We ran r²SCAN+rVV10 on In 4-atom cluster supported on TiN(111) with a complete O layer occupying the next layer of N sites (most stable isomer not lying flat on the surface) (remark: an idealized termination) and found that its shortest In-In distance within the cluster is 3.15 Å, its shortest distance to a surface O atom is 2.23 Å, its net Bader charge on the cluster is 2.86 e, its net Hirshfeld spin moment on the cluster is 0.0 μB and its adhesion energy against the free cluster frozen in this shape (positive if bound) is 4.64 eV.
We ran r²SCAN+rVV10 on a 5-atom In cluster on Si(111), with one H on each top Si atom (lowest flat-lying form) (remark: the flat form may be barely stable, or a saddle) and found that its shortest In-In distance within the cluster is 2.84 Å, its shortest distance to a surface H atom is 2.39 Å, its net Bader charge on the cluster is 0.29 e, its net Hirshfeld spin moment on the cluster is 0.9 μB and its adhesion energy against the free cluster frozen in this shape (positive if bound) is 0.77 eV.
When a cluster of 5 In atoms on the bare ZrN(100) surface (lowest-energy structure lying parallel to the surface) is calculated with r²SCAN+rVV10, the shortest In-In distance within the cluster is 3.23 Å, the shortest distance to a surface N atom is 2.39 Å, the net Bader charge on the cluster is -0.84 e, the net Hirshfeld spin moment on the cluster is 0.0 μB and the adhesion energy against the free cluster frozen in this shape (positive if bound) is 8.41 eV.
We ran r²SCAN+rVV10 on 2-atom In nucleus on a Cu(111) substrate (lowest-energy structure lying parallel to the surface) and found that its shortest In-In distance within the cluster is 3.20 Å, its shortest distance to a surface Cu atom is 2.64 Å, its net Bader charge on the cluster is 0.63 e, its net Hirshfeld spin moment on the cluster is 0.0 μB and its adhesion energy against the free cluster frozen in this shape (positive if bound) is 4.47 eV.
We ran r²SCAN+rVV10 on a cluster of 4 In atoms on the bare GaN(10-10) surface (lowest-energy structure lying parallel to the surface) and found that its shortest In-In distance within the cluster is 2.86 Å, its shortest distance to a surface N atom is 2.26 Å, its net Bader charge on the cluster is 1.40 e, its net Hirshfeld spin moment on the cluster is 0.0 μB and its adhesion energy against the free cluster frozen in this shape (positive if bound) is 6.63 eV.
We ran r²SCAN+rVV10 on In_5 adsorbed on a 2D h-BN monolayer (lowest-energy structure lying parallel to the surface) and found that its shortest In-In distance within the cluster is 2.79 Å, its shortest distance to a surface N atom is 3.46 Å, its net Bader charge on the cluster is 0.13 e, its net Hirshfeld spin moment on the cluster is 1.0 μB and its adhesion energy against the free cluster frozen in this shape (positive if bound) is 0.77 eV.
When a 5-atom In cluster on a free monolayer of MoS2, with one top S in 16 missing (lowest flat-lying form) is calculated with r²SCAN+rVV10 (remark: the flat form isn't level), the shortest In-In distance within the cluster is 3.06 Å, the shortest distance to a surface S atom is 2.77 Å, the net Bader charge on the cluster is 1.42 e, the net Hirshfeld spin moment on the cluster is 0.8 μB and the adhesion energy against the free cluster frozen in this shape (positive if bound) is 4.67 eV.
We ran r²SCAN+rVV10 on a cluster of 3 In atoms on the bare MgO(100) surface (lowest-energy structure lying parallel to the surface) and found that its shortest In-In distance within the cluster is 3.00 Å, its shortest distance to a surface O atom is 2.44 Å, its net Bader charge on the cluster is -0.13 e, its net Hirshfeld spin moment on the cluster is 0.7 μB and its adhesion energy against the free cluster frozen in this shape (positive if bound) is 1.88 eV.
We ran r²SCAN+rVV10 on In_4 cluster on graphene (most stable isomer not lying flat on the surface) and found that its shortest In-In distance within the cluster is 2.95 Å, its shortest distance to a surface C atom is 3.29 Å, its net Bader charge on the cluster is 0.42 e, its net Hirshfeld spin moment on the cluster is 2.2 μB and its adhesion energy against the free cluster frozen in this shape (positive if bound) is 0.71 eV.
When a 5-atom In cluster on monolayer WSe2 (lowest flat-lying form) is calculated with r²SCAN+rVV10, the shortest In-In distance within the cluster is 2.91 Å, the shortest distance to a surface Se atom is 2.97 Å, the net Bader charge on the cluster is 0.67 e, the net Hirshfeld spin moment on the cluster is 0.4 μB and the adhesion energy against the free cluster frozen in this shape (positive if bound) is 1.81 eV.
We ran PBEsol on In_6/W2N(001), tetragonal β-Mo2N prototype, unterminated (most stable isomer not lying flat on the surface) (remark: the surface is metastable, as it has a lower form) and found that its shortest In-In distance within the cluster is 2.85 Å, its shortest distance to a surface N atom is 2.57 Å, its net Bader charge on the cluster is 0.13 e, its net Hirshfeld spin moment on the cluster is 0.0 μB and its adhesion energy against the free cluster frozen in this shape (positive if bound) is 11.72 eV.
We ran r²SCAN+rVV10 on a cluster of 2 In atoms on the bare AlN(10-10) surface (most stable isomer not lying flat on the surface) and found that its shortest In-In distance within the cluster is 3.06 Å, its shortest distance to a surface N atom is 2.29 Å, its net Bader charge on the cluster is 0.14 e, its net Hirshfeld spin moment on the cluster is 0.0 μB and its adhesion energy against the free cluster frozen in this shape (positive if bound) is 2.12 eV.